InGaZnO4 quenched into the amorphous state at 3 K ps⁻¹, O atom (bonded to 1 In, 1 Ga and 2 Zn; 3.69 Å from the defect) at an O vacancy holding one H (charge +1; as H on metal; the missing O was bonded to 1 In, 1 Ga and 1 Zn; nearest metals In at 1.7 Å, Ga at 2.1 Å, Zn at 2.2 Å, Zn at 2.8 Å and Ga at 3.0 Å) by LAK on r²SCAN geometries (remark: such values missed their lab check; a learned potential made the glass; the sign means little, as η is near 1) => quadrupole coupling C_Q of ¹⁷O 1.65 MHz
fluorine incorporated in place of oxygen in the amorphous In2O3 network, charge +1, as a fluoride ion, with F bonded to In at 2.18 Å, In at 2.36 Å, In at 2.38 Å, In at 2.44 Å by r2SCAN (remark: a learned potential made the glass) => highest harmonic wavenumber of the defect's atoms, with the host held 336 cm-1, Bader charge of that F -0.80 e